Computed values

Within PW91, the yttrium nickel silicide YNi2Si2 (I4/mmm, #139) (remark: doubtful: it includes the strain energy of another functional's geometry) is found to have a formation energy of -0.86 eV/atom.